First-principles data

[r²SCAN] V_O with 2 H added near the interface of Al2O3 on Ga-terminated GaAs(001), 0.1 Å into the amorphous Al2O3 from interface 1, the upper cation-terminated (001) face of GaAs against Al2O3 (remark: one site in one model; one charge is only metastable; includes a wider rearrangement of the stack; the same calculation in HSE06 missed its lab check): transition level above valence band of GaAs (+2/+1) = 1.44 eV, transition level above valence band of GaAs (+1/0) = -0.12 eV, transition level above valence band of GaAs (0/-2) = 1.09 eV